Computed values

amorphous InGaZnO4 quenched at 270 K/ps, O atom (neighbours In at 2.03 Å (which has 5 O), In at 2.15 Å (5 O), In at 2.28 Å (6 O)), defect-free, quenched sample 8
functional: LAK ΔSCF on r²SCAN geometries
remark: not checked against measurements; a learned potential made the glass
XPS chemical shift ΔE_b of the O 1s level relative to its mean in the defect-free film: -0.19 eV

loss of one Cl atom from adsorbed AlHCl2 to the Al/Co-terminated CoAl(110) surface, leaving AlHCl* and Cl*
functional: r²SCAN+rVV10//rev-vdW-DF2
remark: this method puts whole depositions too far uphill; the slab's lower magnetic state isn't used
Δ_rE for separately adsorbed species: -0.49 eV

lone Pb atom on a substrate-free pristine 1T-HfS2 single layer, at the transition state for passing through
functional: r²SCAN+rVV10
sheet deformation energy: 4.65 eV

fluorinated β-Ga2O3(010), with 11.6 F per nm², ligand transfer F* + NbCl5 → Cl* + NbFCl4, which hands Cl to a top Ga atom (originally bonded to 3 F and 2 O), 1.37 nm² cell
functional: transition-state theory on rev-vdW-DF2//r²SCAN+rVV10
remark: r2SCAN+rVV10 missed its lab check on barriers; a higher saddle may lie on the way; a lower path may exist; the products lie above the transition state; the surface is metastable, as it has a lower form
log10 of the rate coefficient in s⁻¹ for crossing the activation barrier from the adsorbed state, 150 °C: 6.3
log10 of the rate coefficient in s⁻¹ for crossing the activation barrier from the adsorbed state, 250 °C: 7.5
log10 of the rate coefficient in s⁻¹ for crossing the activation barrier from the adsorbed state, 350 °C: 8.2

Lu-substituted polar orthorhombic ZrO2 with Lu on 6.25% of cation sites and 1.56% of the O sites vacant to compensate it, (001) film at -2% biaxial strain, one quasi-random Zr30Lu2O63 cell, single domain, axis 1 the long one and 3 along the polarization as counted from fluorite
functional: r2SCAN
remark: not checked against measurements
elastic constant C44: 83 GPa
elastic constant C55: 85 GPa
elastic constant C66: 126 GPa

CCHCHCHCCCH2CO adsorbed on Rh(211)
functional: r²SCAN+rVV10//rev-vdW-DF2
remark: the same calculation in rev-vdW-DF2 missed its lab check; the slab's lower magnetic state isn't used
E_f [CH4(g)/H2O(g)/H2(g) reference]: 8.11 eV

FeBr(CO)4⁺ formation from gas-phase FeBr2(CO)4 (e⁻ + FeBr2(CO)4 → FeBr(CO)4⁺ + Br + 2e⁻)
functional: r²SCAN-D4//ωB97X-D3(BJ)
remark: not checked against measurements; a ground state's spin is unsure
E_th (thermochemical, 0 K): 10.27 eV

Mg-substituted polar orthorhombic ZrO2 with Mg on 3.12% of cation sites and 1.56% of the O sites vacant to compensate it, (001) film at +3% biaxial strain, one quasi-random Zr31MgO63 cell, single domain, axis 1 the long one and 3 along the polarization as counted from fluorite
functional: PBEsol
remark: not checked against measurements
e33: -2.30 C/m2
e31: -3.58 C/m2
e32: -2.38 C/m2
e15: -0.71 C/m2
e24: 0.47 C/m2

the aqueous cleavage of the Si-O bond of SiH(OSiH3)2-OSiH3 (a cluster model of hydrogen silsesquioxane) by water, 3 further explicit waters, in pure water, associative path
functional: r²SCAN-D4/SMD//B3LYP-D4
remark: this method missed its lab check; in ωB97M-V/SMD it lies below a neighboring minimum, so is no barrier from that side
G_rel of the 2nd TS (H transfer, 25 °C, reference: reactants at infinite separation): 65.4 kJ/mol
Gibbs energy of the third activated complex (breaking of the Si-O bond and transfer of H) minus that of the separated reactants at 25 °C: 67.4 kJ/mol

otherwise clean Si(001)-2×1, strained by −1.5% in its plane, reaction Cl* + H* → HCl(g) (recombinative desorption) at neighbouring atoms of two dimers in one row (Si-Cl and Si-H), 2.29 nm² cell
functional: r²SCAN+rVV10
remark: a state with two lone dangling bonds may have a lower, spin-polarized form
zero-point energy correction to the reaction energy to the separated products: -0.08 eV

β-ZrF4(100), ligand transfer F* + HI → I* + HF, which hands I to a top Zr atom (originally bonded to 6 F), 1.54 nm² cell
functional: r²SCAN+rVV10
ZPE correction to the activation energy from the adsorbed state: -0.06 eV
ΔZPE‡ (separated reactants → TS): 0.00 eV
zero-point correction to the adsorption energy before reaction: 0.06 eV
zero-point energy correction to the reaction energy, from separated reactants to separated products: 0.07 eV

the gas-phase dissociative ionization e⁻ + RhS → Rh + S⁺ + 2 e⁻
functional: ωB97M-V//ωB97X-D3(BJ)
remark: not checked against measurements; a ground state's spin is unsure; an atom's spin-orbit lowering may be too small
E_th (thermochemical, 0 K): 13.95 eV

self-trapped hole center in the peroxide configuration (q = +2) in amorphous In-Ga-Zn oxide (1:3:6 cation ratio), on atoms within a few Å of an O site at the top of the valence band, originally bonded to Zn at 1.87 Å, Zn at 1.91 Å, Zn at 1.92 Å
functional: DD-PBE0
remark: a learned potential made the glass; not checked against measurements, and a related check on crystals missed; one site in one model
(+2/0) CTL below the CBM: 2.59 eV
(+2/0) CTL above the VBM: 0.84 eV

clean NiO(100) surface, etch step ClF3(g) → ClF2 (on 2 Ni) + F (on 1 Ni) (ClF3 breaking its Cl-F bond), 1.38 nm² cell
functional: HSE06-D3(BJ)//r²SCAN+rVV10
remark: not checked against measurements; no Hubbard U
energy change from the separated reactants to the product: -1.71 eV

t-phase HfO2 (space group P42/nmc) with 3.12 cation% Ba and 6.25 cation% Nb, stress-free, one quasi-random Hf29Nb2BaO64 cell
functional: r2SCAN
remark: the same calculation in r2SCAN+rVV10 missed its lab check; the tetragonal cell is distorted, and is tetragonal only on average
tr(ε^S)/3 (static, relative): 31.7
smallest principal value of ε_r^S (static): 22.5
intermediate principal value of the clamped static dielectric tensor: 33.9
ε_max^S (static, largest principal value): 38.8

bimolecular gas-phase exchange MoOCl4 + AlH(CH3)2 → MoH(O)Cl3 + Al(CH3)2Cl
functional: r²SCAN-D4//ωB97X-D3(BJ)
remark: not checked against measurements
enthalpy of reaction at 298 K: -107.9 kJ/mol